GGA-PBEsol gives Ta₂W₃ [Fmmm] an atomic volume of 16.3 Å3/atom.
rev-vdW-DF2 predicts that a Bi dopant on a S site (site 2 of 3) in S₃Ti [P2₁/m] (substituted fraction x = 1/24) (remark: doubtful: the moment doesn't fit the electron count, so bands are partly filled on this k-mesh) has a M_tot per cell of 0.582 Bohr magnetons and a largest atomic spin magnetic moment of 0.093 Bohr magnetons.
HSE predicts that the AlN₂Y(010) surface [Pna2₁] (slab thickness = 3.5 Å) has a valence band maximum below the vacuum level of 4.12 eV.
GGA-PBEsol predicts that the InPRb(010) surface [C2/m] (slab thickness = 8.3 Å) has a CBM depth below vacuum of 2.10 eV.
HSE gives the AuSiY(001) surface [Pnma] (slab thickness = 15.4 Å) a D(E) averaged from about 0.2 eV below to about 0.2 eV above E_F of 0.395 states/eV per atom.
GGA-PBEsol predicts that the (100) surface of IrF4 [Fdd2] (9.4 Å film) has a CBM depth below vacuum of 7.04 eV.
SCAN gives a Ti dopant on a Sc site (site 1 of 3) in S₃Sc₂ [R3̄] (substituted fraction x = 1/12) (remark: doubtful: it includes the strain energy of another functional's geometry) a substitution energy E_sub of 1.79 eV.
r²SCAN gives the neutral Ti vacancy (next to 1 Al, 1 Nb, 8 Ru and 4 Ti) in AlNb₂Ru₆Ti₃ [Pmm2] (24 atoms per supercell) an average outward displacement of the defect's nearest neighbors of -0.010 Å and a maximum atomic displacement in the host lattice of 0.090 Å.
N12-SX gives a nanosheet of HfS₆SnTi [R3] (2 monolayers) an electron effective mass of 0.52 m₀.
r²SCAN predicts that the AlIrRhZn(110) surface [F4̄3m] (slab thickness = 8.4 Å) has a surface energy γ of 2.23 J m⁻².
HSE gives Ta substituting for Sc (8-fold site) in Sc5Si3 [P63/mcm] (1 in 30) a substitution energy E_sub of 0.70 eV.
GGA-PBEsol gives the neutral N vacancy (site 1 of 2) in CHf₄N₃ [P4/mmm] (32 atoms per supercell) a D(E) averaged from about 0.4 eV below to about 0.4 eV above E_F of 0.302 states/eV per atom.